Computed values

compound	space group	method	calculated widest gap near the Fermi level [eV]	calculated gap between filled and empty levels [eV]
ordered Cd0.875Zn0.125S0.75Se0.25	P3m1	DD-PBE0	1.958	1.958